non-crystalline (ZnO)0.452(In2O3)0.19(SiO2)0.357
functional: r2SCAN with HSE06's shift
remark: a learned potential made the glass
refractive index at 633 nm: 1.828

non-crystalline In2O3–Ga2O3–Al2O3 (60 mol% In2O3, 26 mol% Ga2O3, 14 mol% Al2O3)
functional: r2SCAN with HSE06's shift
remark: a learned potential made the glass
refractive index at 633 nm: 2.005

amorphous Zn67W20Ge13 oxide
functional: r2SCAN with HSE06's shift
remark: a learned potential made the glass
refractive index at 633 nm: 1.969

amorphous C40H40Si20 at 2.395 g/cm³
functional: r2SCAN with HSE06's shift
remark: a learned potential made the glass; this method failed a lab check: refractive index
refractive index at 633 nm: 2.304